Computed values

Am₂Mn₂O₇ [Fd3̄m]
functional: r2SCAN+U
EFG Vzz (Mn): 2.35 ×10²¹ V/m²
EFG asymmetry (Mn): 0.00
magnitude of the Mn quadrupole coupling constant: 18.7 MHz
highest nuclear quadrupole resonance frequency of manganese: 5.62 MHz

Zr3SnC2 [P63/mmc]
functional: DFT (r2SCAN)
EFG Vzz (Sn): -31.3 ×10²¹ V/m²
EFG asymmetry (Sn): 0.00
EFG Vzz (C): 0.42 ×10²¹ V/m²
EFG asymmetry (C): 0.00

Li2VO2(PO4) [Pna21]
functional: DFT (r2SCAN)
EFG Vzz (V): -4.91 ×10²¹ V/m²
EFG asymmetry (V): 0.60
magnitude of the V quadrupole coupling constant: 6.18 MHz
highest nuclear quadrupole resonance frequency of vanadium: 1.27 MHz
EFG Vzz (P): -2.74 ×10²¹ V/m²
EFG asymmetry (P): 0.34

PtRhLaP [P4/nmm]
functional: DFT (r2SCAN)
EFG Vzz (La): -2.21 ×10²¹ V/m²
EFG asymmetry (La): 0.00
magnitude of the La quadrupole coupling constant: 11.0 MHz
highest nuclear quadrupole resonance frequency of lanthanum: 2.36 MHz
EFG Vzz (Rh): -2.12 ×10²¹ V/m²
EFG asymmetry (Rh): 0.00

UNaSiO₅ [C2/c]
functional: r2SCAN+U
EFG Vzz (Na): -1.68 ×10²¹ V/m²
EFG asymmetry (Na): 0.82
magnitude of the Na quadrupole coupling constant: 4.23 MHz
highest nuclear quadrupole resonance frequency of sodium: 2.34 MHz
EFG Vzz (Si): -0.70 ×10²¹ V/m²
EFG asymmetry (Si): 0.60

PuReB2 [Pnma]
functional: DFT (r2SCAN)
EFG Vzz (Re): 23.6 ×10²¹ V/m²
EFG asymmetry (Re): 0.11
magnitude of the Re quadrupole coupling constant: 1107 MHz
highest nuclear quadrupole resonance frequency of rhenium: 331 MHz
EFG Vzz (B): 0.40 ×10²¹ V/m²
EFG asymmetry (B): 0.70

Cr₄CP₂ [P6̄2m]
functional: DFT (r2SCAN)
EFG Vzz (C): -1.01 ×10²¹ V/m²
EFG asymmetry (C): 1

C₂₄H₂₄Cl₂N₈O₄Pt [P1̄]
functional: r2SCAN+rVV10
EFG Vzz (Cl): 2.03 ×10²¹ V/m²
EFG asymmetry (Cl): 0.29
magnitude of the Cl quadrupole coupling constant: 4.01 MHz
highest nuclear quadrupole resonance frequency of chlorine: 2.03 MHz

GaFe₂CrC [P4/mmm]
functional: DFT (r2SCAN)
EFG Vzz (Ga): 3.21 ×10²¹ V/m²
EFG asymmetry (Ga): 0.11
magnitude of the Ga quadrupole coupling constant: 13.3 MHz
highest nuclear quadrupole resonance frequency of gallium: 6.65 MHz
EFG Vzz (C): -0.73 ×10²¹ V/m²
EFG asymmetry (C): 0.42

alpha-quartz-type iron phosphate [P3₁21]
functional: r2SCAN+U
EFG Vzz (Fe): 3.28 ×10²¹ V/m²
EFG asymmetry (Fe): 0.25
EFG Vzz (P): -0.34 ×10²¹ V/m²
EFG asymmetry (P): 0.60

Hf6PdCu [I4/mmm]
functional: DFT (r2SCAN)
EFG Vzz (Pd): -3.03 ×10²¹ V/m²
EFG asymmetry (Pd): 0.00
magnitude of the Pd quadrupole coupling constant: 48.3 MHz
highest nuclear quadrupole resonance frequency of palladium: 14.5 MHz
EFG Vzz (Cu): -3.24 ×10²¹ V/m²
EFG asymmetry (Cu): 0.00

PuCdBa₂O₆ [P2₁/c]
functional: r2SCAN+U
EFG Vzz (Ba): -5.48 ×10²¹ V/m²
EFG asymmetry (Ba): 0.19
magnitude of the Ba quadrupole coupling constant: 31.3 MHz
highest nuclear quadrupole resonance frequency of barium: 15.7 MHz
EFG Vzz (Cd): -0.82 ×10²¹ V/m²
EFG asymmetry (Cd): 0.70